1. Fm-3m Au(111) on F-43m GaP(110), fit 3: r²SCAN+rVV10 with HSE06 band edges (remark: this method failed a lab check: a barrier's change between two metals on one substrate) electron injection barrier 1.36 eV, hole injection barrier 0.857 eV; vs experimental value: Au on GaP: Schottky barrier for electrons = 1.3 eV (300 K), Schottky barrier for holes = 0.72 eV (p-type, internal photoemission)
2. film of rhombohedral NiS (02-21) on cubic InP (110): r²SCAN+rVV10 with HSE06 band edges (remark: this method failed a lab check: a barrier's change between two metals on one substrate) electron injection barrier 0.612 eV, hole injection barrier 0.770 eV